DFT results

the gas-phase dissociative electron attachment e⁻ + CH3F → CH3⁻ + F; ωB97M-V//ωB97X-D3(BJ) (remark: not checked against measurements); 0 K thermochemical limit for the reaction 4.67 eV
the gas-phase ion-pair formation e⁻ + MoCp(CO)2 → Mo(CO)2⁺ + Cp⁻ + e⁻; B2GP-PLYP-D3(BJ)//ωB97X-D3(BJ) (remark: not checked against measurements); 0 K thermochemical limit for the reaction 9.90 eV
dissociative attachment process e + CHFI₂ → F⁻ + CHI₂ in the gas phase; B2GP-PLYP-D3(BJ)//ωB97X-D3(BJ) (remark: not checked against measurements); 0 K thermochemical limit for the reaction 1.00 eV
electron-induced heterolytic cleavage ZnFI → ZnF⁺ + I⁻ in the gas phase; CCSD(T)//ωB97X-D3(BJ) (remark: not checked against measurements); 0 K thermochemical limit for the reaction 9.67 eV
the gas-phase dissociative electron attachment e⁻ + RuFCl2 → RuCl2⁻ + F; CCSD(T)//ωB97X-D3(BJ) (remark: not checked against measurements); 0 K thermochemical limit for the reaction 0.61 eV
the gas-phase dissociative ionization e⁻ + ZnCl2(PMe3) → ZnCl(PMe3) + Cl⁺ + 2 e⁻; PBE0-D3(BJ)//ωB97X-D3(BJ) (remark: not checked against measurements); 0 K thermochemical limit for the reaction 17.60 eV
gas-phase electron-impact dissociative ionization e + WF₅(SH) → WF₄(SH)⁺ + F + 2e; PBE0-D3(BJ)//ωB97X-D3(BJ) (remark: not checked against measurements); 0 K thermochemical limit for the reaction 12.89 eV
gas-phase dissociative ionization e⁻ + SiCl2(OMe2) → SiCl2⁺ + Me2O + 2 e⁻; r2SCAN-D4//ωB97X-D3(BJ) (remark: not checked against measurements); 0 K thermochemical limit for the reaction 9.99 eV
the gas-phase dissociative ionization e⁻ + BCl3(PMe3) → BCl3 + PMe3⁺ + 2 e⁻; ωB97M-V//ωB97X-D3(BJ) (remark: not checked against measurements); 0 K thermochemical limit for the reaction 9.04 eV
appearance of F⁺ from gaseous RhF₄ under electron impact (co-products: RhF₃ + 2 e⁻); PBE0-D3(BJ)//ωB97X-D3(BJ) (remark: not checked against measurements); 0 K thermochemical limit for the reaction 20.16 eV
gas-phase dissociative electron attachment e⁻ + ZnH(NHtBu) → Zn(NHtBu)⁻ + H; r2SCAN-D4//ωB97X-D3(BJ) (remark: not checked against measurements); 0 K thermochemical limit for the reaction 2.19 eV
electron-induced heterolytic cleavage CF₃COOH → CF₂C(O)OH⁺ + F⁻ in the gas phase, parent molecule: trifluoroacetic acid; B2GP-PLYP-D3(BJ)//ωB97X-D3(BJ) (remark: not checked against measurements); 0 K thermochemical limit for the reaction 10.50 eV
gas-phase dissociative electron attachment e⁻ + GaMe2(nPr) → GaMe(nPr) + CH3⁻; ωB97M-V//ωB97X-D3(BJ) (remark: not checked against measurements); 0 K thermochemical limit for the reaction 3.19 eV
dissociative attachment process e + Rh(O)H → H⁻ + RhO in the gas phase; PBE0-D3(BJ)//ωB97X-D3(BJ) (remark: not checked against measurements); 0 K thermochemical limit for the reaction 1.86 eV
gas-phase dissociative ionization e⁻ + PtMe → Pt⁺ + CH3 + 2 e⁻; ωB97M-V//ωB97X-D3(BJ) (remark: not checked against measurements); 0 K thermochemical limit for the reaction 11.61 eV
the gas-phase dissociative ionization e⁻ + SF2Cl → SF2⁺ + Cl + 2 e⁻; PBE0-D3(BJ)//ωB97X-D3(BJ) (remark: not checked against measurements); 0 K thermochemical limit for the reaction 11.23 eV